With PBEsol+DMFT at 600 K, we obtain for SrCrF4 [I4/mcm] (double counting: following, kelvin: 600) a mean lasting moment of the Cr atoms by DMFT of 3.9 μB.
Calculations on Na3CrF6 [P21/c] (double counting: following, kelvin: 600) with PBEsol+DMFT at 600 K yield a mean lasting moment of the Cr atoms by DMFT of 2.9 μB.
Calculations on Cl$_{4}$CrSr [I4/mcm, No. 140] (double counting: following, kelvin: 600) with PBEsol+DMFT at 600 K yield a mean lasting moment of the Cr atoms by DMFT of 4.0 μB.